Simulation summary

Compound & Space group & System & Theory & Remark & Result \\
\hline
Hf3Fe8Ga & Cm & neutral Fe vacancy (site 2 of 4), 36-atom cell & PBEsol & - & density of states within about 0.4 eV of the Fermi level 0.900 states/eV per atom; spin polarisation near the Fermi level -4.54 %; net spin moment of the cell 31.8 μB; largest spin moment on one atom 1.733 μB \\
diiron silicide & P-3m1 & Sb dopant on a Si site (Sb_Si), 16.7% Sb & r2SCAN & - & density of states within about 0.4 eV of the Fermi level 0.630 states/eV per atom; spin polarisation near the Fermi level -39.06 %; net spin moment of the cell 25.58 μB; largest spin moment on one atom 2.839 μB \\
BiSr2F2 & I4/mmm & neutral Bi interstitial (Bi_i), 25-atom cell & HSE06 & - & density of states within about 0.4 eV of the Fermi level 0.119 states/eV per atom \\
AlSc2Si2 & C2/m & Ge dopant on a Si site (Ge_Si), 1 in 12 & HISS & - & density of states within about 0.4 eV of the Fermi level 0.334 states/eV per atom \\
Ni6PtCo & P-6m2 & neutral vacancy on the Ni sublattice (V_Ni) (site 1 of 2), 24-atom cell & r2SCAN & - & density of states within about 0.4 eV of the Fermi level 1.221 states/eV per atom; spin polarisation near the Fermi level -74.03 %; net spin moment of the cell 19.99 μB; largest spin moment on one atom 2.152 μB \\
SrNiGe2 & P2/m & - & AM05 & - & density of states within about 0.4 eV of the Fermi level 0.512 states/eV per atom \\
diindium selenide & P-3m1 & - & PBEsol & doubtful & density of states within about 0.4 eV of the Fermi level 0.336 states/eV per atom \\
Ta6C3N & R3 & Ge dopant on a C site (Ge_C) (site 3 of 3), 1 in 12 & OFR2 & - & density of states within about 0.4 eV of the Fermi level 0.382 states/eV per atom \\
Nb3SiN & Cmcm & neutral vacancy on the N sublattice (V_N), 30-atom cell & PBEsol & - & density of states within about 0.4 eV of the Fermi level 0.473 states/eV per atom \\
Al2RhRu2Nb & P4mm & - & HSE06 & - & density of states within about 0.4 eV of the Fermi level 0.326 states/eV per atom \\
SnAuPd2Cu4 & Amm2 & - & mBEEF & - & density of states within about 0.4 eV of the Fermi level 0.330 states/eV per atom \\
Nb4GeC2Sb & P-6m2 & Ga substituting for Ge, 1 in 4 & HSE06 & - & density of states within about 0.4 eV of the Fermi level 0.378 states/eV per atom \\
Mg12In3Bi & P4/mmm & Zn substituting for Mg (site 1 of 5), 1 in 24 & HSEsol & doubtful & density of states within about 0.4 eV of the Fermi level 0.323 states/eV per atom \\
Al3PdMg3Ge2 & P-62m & - & HSE06 & - & density of states within about 0.4 eV of the Fermi level 0.190 states/eV per atom \\
PdSrPO5 & C2/c & - & vdW-DF-C09 & doubtful: a missing or small moment may come from starting with too little spin, or none & density of states within about 0.4 eV of the Fermi level 0.520 states/eV per atom \\
BaNiSi & Cmce & - & PBEsol & - & density of states within about 0.4 eV of the Fermi level 0.669 states/eV per atom; shear modulus (Hill average) 23.51 GPa; Young's modulus (Hill average) 62.49 GPa; Poisson's ratio (Hill average) 0.329; longitudinal speed of sound in a polycrystal 4.175 km/s; transverse speed of sound in a polycrystal 2.107 km/s \\
BaSrZn2 & R3m & neutral Ba-on-Sr antisite, 28-atom cell & HSE12s & - & density of states within about 0.4 eV of the Fermi level 0.875 states/eV per atom \\
Cr2YO6 & P-31m & Mn dopant on a Cr site (Mn_Cr), 1 in 6 & HSE06 & - & density of states within about 0.4 eV of the Fermi level 0.113 states/eV per atom; spin polarisation near the Fermi level 100 %; net spin moment of the cell 10 μB; largest spin moment on one atom 2.728 μB \\
Ir3NiSi2 & P-4m2 & - & HSE06 & - & density of states within about 0.4 eV of the Fermi level 0.398 states/eV per atom \\
Mo4W5Ta & P4/mmm & - & r2SCAN & - & density of states within about 0.4 eV of the Fermi level 0.470 states/eV per atom \\
LaNiGa & P63/mmc & - & r²SCAN+rVV10 & - & density of states within about 0.4 eV of the Fermi level 0.884 states/eV per atom \\
V5Ba5O14 & P-3m1 & S dopant on a vanadium site (S_V) (site 2 of 3), 1 in 5 & PBEsol & - & density of states within about 0.4 eV of the Fermi level 0.277 states/eV per atom; spin polarisation near the Fermi level 21.23 %; net spin moment of the cell 3.527 μB; largest spin moment on one atom 1.329 μB \\
beta-molybdenum diboride & - & Ni dopant on a Mo site (Ni_Mo), 1 in 8 & r2SCAN & - & density of states within about 0.4 eV of the Fermi level 0.351 states/eV per atom \\
GaMnGe & P4/nmm & Li dopant on a Ga site (Li_Ga), 1 in 8 & HISS & - & density of states within about 0.4 eV of the Fermi level 0.241 states/eV per atom; spin polarisation near the Fermi level 10.26 %; net spin moment of the cell 32.5 μB; largest spin moment on one atom 4.317 μB \\